DFT results

Task: estimate the GGA-PBEsol result for Ni(Co) in V6IrCo (space group Pm-3) (site fraction 1/4).
Answer: lattice constant a 4.670 Å, mean distance from the doped site to its 12 nearest neighbours 2.615 Å and change in volume per atom 0.145 %

Q: What does GGA-PBEsol give for a (0 1 0) slab of Pb3Se2Te (space group P21/m) (film thickness 8.8 Å)?
A: The ionization potential is 4.76 eV.

Task: estimate the GLLB-SC result for a (0 1 0) slab of GaAl2P3 (space group Imm2) (film thickness 5.8 Å).
Answer: calculated smallest direct gap 1.731 eV

Task: estimate the GGA-PBEsol result for a (0 0 1) slab of alpha-cristobalite SiO2 (space group P41212) (film thickness 5.2 Å) (remark: doubtful).
Answer: distance between the film's outermost nuclei 4.128 Å

Task: estimate the WC result for In (space group I-43d).
Answer: density of states within about 0.2 eV of the Fermi level 0.523 states/eV per atom

Task: estimate the GGA-PBE result for a (1 1 0) slab of GeSiO4 (space group C2221) (film thickness 15.2 Å).
Answer: electron affinity 4.13 eV

Task: estimate the r²SCAN result for SiGe5N8 (space group Pm).
Answer: energy of formation -0.34 eV per atom

Q: What does GGA-PBEsol give for NaLiSrGeS4 (space group I-4) (remark: doubtful: the cell and its end members may not have kept one structure)?
A: The energy of mixing from Li2SrGeS4 and Na2SrGeS4 in the I-42m structure is -5.557 meV/atom.